Computed values

Within TASK, arsenic on the gallium site near the Al2O3/arsenic-terminated GaAs(001) interface (interface 2 (lower, As-terminated GaAs (001) vs Al2O3), 2.5 Å into GaAs, site with 4 As bonds) (remark: one site in one model; one charge is only metastable; the same calculation in HSE06 missed its lab check) is found to have a trap energy ET − EV for the +2/+1 transition, with respect to the GaAs valence band of -0.03 eV, a trap energy ET − EV for the +2/0 transition, with respect to the GaAs valence band of -0.10 eV and a trap energy ET − EV for the +1/0 transition, with respect to the GaAs valence band of -0.17 eV.